{"formula": "the reaction CH3OH* → CH2OH* + H* on Rh(111) precovered with 1.9 (MeCp) per nm²", "case": "1.57 nm² cell", "xc": "rev-vdW-DF2", "length of the breaking C-H bond in the transition state [angstrom]": 1.51, "ν_imag of the transition state (magnitude, slab frozen) [1/cm]": 888, "Bader charge on the adsorbate in the transition state (net) [e]": -0.05, "ZPE correction to E_a,fwd [eV]": -0.15}